First-principles data

1. rock-salt PuSb: r2SCAN+rVV10 centroid of the occupied Sb 5p PDOS (EF = 0) -2.06 eV
2. ScZrSnC (P-3m1): DFT (r2SCAN) centroid of the occupied Sn 5p PDOS (EF = 0) -2.73 eV, number of electrons in occupied 2p states per C atom 3.4, centroid of the occupied C 2p PDOS (EF = 0) -2.84 eV
3. La6As3TeSe2 (C2/m): r2SCAN+rVV10 centroid of the occupied As 4p PDOS (EF = 0) -2.61 eV, number of electrons in occupied 5s states per Te atom 1.6, centroid of the occupied Te 5s PDOS (EF = 0) -12.06 eV, number of electrons in occupied 5p states per Te atom 4.4, centroid of the occupied Te 5p PDOS (EF = 0) -3.81 eV, number of electrons in occupied 4p states per Se atom 4.6
4. SnZr₄SiC₂ (P6̄m2, No. 187): DFT (r2SCAN) centroid of the occupied Si 3p PDOS (EF = 0) -2.61 eV, number of electrons in occupied 2p states per C atom 3.3, centroid of the occupied C 2p PDOS (EF = 0) -3.29 eV
5. InCuSe₂ (P3m1, No. 156): r2SCAN+rVV10 centroid of the occupied Se 4p PDOS (EF = 0) -4.33 eV
6. Bi₃Ni₄La₄Sb₅ (P4̄m2, No. 115): r2SCAN+rVV10 centroid of the occupied Bi 6s PDOS (EF = 0) -10.80 eV, number of electrons in occupied 6p states per Bi atom 3.2, centroid of the occupied Bi 6p PDOS (EF = 0) -2.51 eV, number of electrons in occupied 5s states per Sb atom 1.6, centroid of the occupied Sb 5s PDOS (EF = 0) -9.67 eV, number of electrons in occupied 5p states per Sb atom 3.6
7. Cu₂YbLiP₂ (P3̄m1, No. 164): DFT (r2SCAN) centroid of the occupied P 3p PDOS (EF = 0) -3.48 eV
8. La₆Se₅S (C2/m, No. 12): r2SCAN+rVV10 centroid of the occupied S 3p PDOS (EF = 0) -4.76 eV
9. Ag₃CeCl₈ (R3̄m, No. 166): r2SCAN+rVV10 centroid of the occupied Cl 3p PDOS (EF = 0) -2.74 eV
10. Ba2YbAg5S6 (C2/m): DFT (r2SCAN) centroid of the occupied Yb 4f PDOS (EF = 0) -1.36 eV, number of electrons in occupied 3p states per S atom 5.1, centroid of the occupied S 3p PDOS (EF = 0) -2.46 eV
11. BiY₄TeSe₂ (P2/m, No. 10): r2SCAN+rVV10 centroid of the occupied Te 5s PDOS (EF = 0) -12.67 eV, number of electrons in occupied 5p states per Te atom 4.6, centroid of the occupied Te 5p PDOS (EF = 0) -4.29 eV, number of electrons in occupied 4p states per Se atom 4.6, centroid of the occupied Se 4p PDOS (EF = 0) -5.29 eV
12. Lu2TlC (P63/mmc): DFT (r2SCAN) centroid of the occupied Tl 6p PDOS (EF = 0) -1.47 eV, number of electrons in occupied 2p states per C atom 3.4, centroid of the occupied C 2p PDOS (EF = 0) -1.78 eV
13. VCe₂K₃S₆ (C2/m, No. 12): r2SCAN+rVV10 centroid of the occupied V 3d PDOS (EF = 0) -1.31 eV, number of electrons in occupied 3p states per S atom 4.8, centroid of the occupied S 3p PDOS (EF = 0) -2.93 eV
14. La2MgAs2 (P4/mbm): r2SCAN+rVV10 centroid of the occupied As 4p PDOS (EF = 0) -2.67 eV
15. BiLaS (I4/mmm, No. 139): r2SCAN+rVV10 centroid of the occupied Bi 6p PDOS (EF = 0) -2.57 eV, number of electrons in occupied 3p states per S atom 4.6, centroid of the occupied S 3p PDOS (EF = 0) -3.27 eV
16. Rb2Pd2NpTe4 (C2/m): r2SCAN+rVV10 centroid of the occupied Np 5f PDOS (EF = 0) -0.83 eV, number of electrons in occupied 5s states per Te atom 1.7, centroid of the occupied Te 5s PDOS (EF = 0) -10.98 eV, number of electrons in occupied 5p states per Te atom 4.5, centroid of the occupied Te 5p PDOS (EF = 0) -2.55 eV
17. InYbRbTe₃ (Cmcm, No. 63): r2SCAN+rVV10 centroid of the occupied In 5s PDOS (EF = 0) -7.27 eV, number of electrons in occupied 5p states per In atom 1.8, number of electrons in occupied 5s states per Te atom 1.7, centroid of the occupied Te 5s PDOS (EF = 0) -11.76 eV, number of electrons in occupied 5p states per Te atom 4.6, centroid of the occupied Te 5p PDOS (EF = 0) -3.17 eV
18. NiTb₂As₂ (P6₃/mmc, No. 194): DFT (r2SCAN) centroid of the occupied As 4p PDOS (EF = 0) -3.14 eV
19. PaHg₃S₂Cl₆ (C2/m, No. 12): r2SCAN+rVV10 centroid of the occupied S 3p PDOS (EF = 0) -4.23 eV, number of electrons in occupied 3p states per Cl atom 5.4, centroid of the occupied Cl 3p PDOS (EF = 0) -4.08 eV
20. Chevrel-phase Mo₆PbSe₈: DFT (r2SCAN) centroid of the occupied Se 4p PDOS (EF = 0) -3.30 eV
21. PuCa₂Te₃ (Immm, No. 71): r2SCAN+rVV10 centroid of the occupied Te 5p PDOS (EF = 0) -3.62 eV
22. SnAuTe₄ (P2/m, No. 10): r2SCAN+rVV10 centroid of the occupied Te 5s PDOS (EF = 0) -11.56 eV, number of electrons in occupied 5p states per Te atom 4.2, centroid of the occupied Te 5p PDOS (EF = 0) -3.07 eV
23. La₄As₂TeSe (P2/m, No. 10): r2SCAN+rVV10 centroid of the occupied As 4p PDOS (EF = 0) -2.59 eV, number of electrons in occupied 5s states per Te atom 1.6, centroid of the occupied Te 5s PDOS (EF = 0) -12.05 eV, number of electrons in occupied 5p states per Te atom 4.4, centroid of the occupied Te 5p PDOS (EF = 0) -3.79 eV, number of electrons in occupied 4p states per Se atom 4.6
24. La₄As₂TeS (Imma, No. 74): r2SCAN+rVV10 centroid of the occupied As 4p PDOS (EF = 0) -2.56 eV, number of electrons in occupied 5s states per Te atom 1.5, centroid of the occupied Te 5s PDOS (EF = 0) -12.09 eV, number of electrons in occupied 5p states per Te atom 4.3, centroid of the occupied Te 5p PDOS (EF = 0) -3.85 eV, number of electrons in occupied 3p states per S atom 4.7